{"compound": "interface of InxAl1−xAs (x = 0.8125) with InxAl1−xP (x = 0.6875) on InP(001)", "method": "HSE06 + spin-orbit coupling", "electron barrier from the first layer into the second [eV]": 0.616, "hole barrier from the first layer into the second [eV]": 0.467, "theoretical first layer's gap [eV]": 0.751, "theoretical second layer's gap [eV]": 1.835}
{"compound": "RhIn/H-terminated diamond(111)", "method": "r2SCAN meta-GGA", "interface energy [J/m²]": 0.08}